bare β-Ga2O3 (010) surface, surface Ga atom (bonded to H and 3 O; 0.1 Å above the adsorbate-free surface's top heavy atom) beside the adsorbed product of the step H2 → H* + H* (H2 dissociates at a bond to H), surface concentration Γ = 0.73 nm⁻²
functional: r2SCAN on r2SCAN+rVV10 geometries
remark: the surface is metastable, as it has a lower form; the product may have lower forms
ground-state Bader charge of Ga: 1.64 e
q_Bader(Ga) with the core hole (hole charge included): 2.02 e